Computed values

Crystal	Space group	Case	Theory	Theoretical energy band gap [eV]	observed
MoWS₂Te₂	Cm, #8	freestanding sheet, 1 ML	r²SCAN+D3(BJ)	1.4	-
ordered Cd₀.₅Hg₀.₅Te	P4̄m2, #115	-	PBEsol0	1.4	-
rock-salt InP	Fm-3m	(001) surface, 8.2 Å film	RPBE	0.0	bulk InP (zincblende, F-43m): band gap = 1.34 eV (300 K, direct)
PtTiSe₂STe	-	freestanding sheet	DFT-LDA	0.0	-
WSeTe	P3̄m1, #164	freestanding sheet, 1 ML	GLLB-SC	1.9	-
MnC₂O₆	P2₁/c, #14	freestanding sheet, 2-layer	PBE+D3(BJ)	1.7	-
(010)-oriented AlScIn₂N₄ surface	Cm, #8	3.4 Å thin film	HSEsol	2.6	-
(001)-oriented NaCl-type ThSb surface	-	9.4 Å thin film	r²SCAN+rVV10	0.0	-